formula; space group; case; method; mean radial shift ⟨Δr⟩ of the defect's first neighbours (negative if inward) [angstrom]; maximum displacement of a host atom from its unrelaxed position [angstrom]
MgC2O4; P2_1/c, monoclinic; neutral missing O atom (2-fold site), 28 atoms per supercell; DFT-r2SCAN; -0.165; 0.190